First-principles data

LuH2Br (R-3m) / optPBE-vdW / stiffness matrix element C13: 7.78 GPa / stiffness matrix element C33: 41.59 GPa / stiffness matrix element C44: 7.55 GPa / VRH Poisson's ratio: 0.261